## ordered LiGaSe1.5Te0.5 (C2)
PET-MAD-S 1.6+D3(BJ) (machine-learned potential) results
lowest zone-center optical phonon frequency (negative if imaginary): 62.79 cm⁻¹

## PtSiS3 (C2/m)
r2SCAN+rVV10 results
lowest zone-center optical phonon frequency (negative if imaginary): 44.72 cm⁻¹

## TiNbSe4 (P2/m), under biaxial strain of +1% in the (001) plane
HSE06+D3(BJ) results
lowest zone-center optical phonon frequency (negative if imaginary): 119.5 cm⁻¹

## GeTe2 (P-3m1)
r²SCAN results
lowest zone-center optical phonon frequency (negative if imaginary): 105.2 cm⁻¹